Al$_{2}$NiRu [P4/mmm]
functional: DFT (PBE)
remark: without LO-TO splitting
maximum zone-center phonon frequency (no LO-TO splitting): 373 cm^-1

F$_{6}$NaSb [Fm$\bar{3}$m], at 6 GPa
functional: DFT (PBEsol)
remark: without LO-TO splitting
maximum zone-center phonon frequency (no LO-TO splitting): 698 cm^-1